DFT results

Sc2InSbO6 (#146) | SevenNet-0 (machine-learned potential) | c44 47.92 GPa | ν_VRH 0.327 | longitudinal sound speed in the polycrystalline material 5.756 km s⁻¹ | transverse wave speed cT in a polycrystalline solid 2.916 km s⁻¹ | θD from the mean sound velocity 412.6 K
K2TaBr6 (Fm-3m), -0.75% biaxial strain in the (001) plane | r²SCAN | electronic density of states near the Fermi level (within about 0.2 eV) 0.967 states/eV per atom | strain energy per atom 0.265 meV/atom | average of the two in-plane principal stresses (tension taken as positive) -0.171 GPa
ordered Ga0.75Al0.25Sb0.25As0.75 (#156) | r²SCAN | bulk modulus 67 GPa
TiWAlC (#187) | GGA-PBEsol | formation energy from the elements -0.49 eV/atom
Cu2SnS2Te (#44) | r²SCAN | V/N 22.7 Å3/atom
Ag2HfSe3 (#12), pressure: 3 GPa | HSE | calculated band-gap energy 1.38 eV
TiFe2In (#123) | GGA-PBEsol (remark: without LO-TO splitting) | ω_max(Γ) 299 cm-1
URhSn (#189) | PET-OMat-S (machine-learned potential) | formation energy from the elements -0.45 eV/atom
NiAl4 (#87) | GGA-PBEsol | electronic density of states near the Fermi level (within about 0.2 eV) 0.415 states/eV per atom
C3H12BN (#160) | SCAN+rVV10 | electron effective mass 1.55 m₀
C4H10N2S4 (P21/c), +1.5% shear strain between [010] and [001] | rVV10 (remark: doubtful) | hole effective mass mh* harmonically averaged over directions 1.315 m₀
PtSe2 (P21/c) | HSE | calculated band-gap energy 1.91 eV [experiment: PtSe2 (1T, P-3m1): band gap 0.62 eV (film, bilayer, scanning tunneling spectroscopy)]
Cd3Be2STe4 (#8), [010], [100] shear strain component = +3% | HSE | calculated band-gap energy 1.98 eV
BaNa2GeSSe3 (#8), (001) plane strained biaxially by +2% | GGA-PBEsol | hole effective mass mh* harmonically averaged over directions 1.010 m₀ | strain energy per atom 2.834 meV/atom | average of the two in-plane principal stresses (tension taken as positive) 1.002 GPa
In3Al2P2Sb3 (R3m), +1.2% uniaxial strain along [1-100] | PET-OMat-S (machine-learned potential) | V/N 30.0 Å3/atom
ordered Cs1.5K1.5As (#166) | HSE | formation energy from the elements -0.18 eV/atom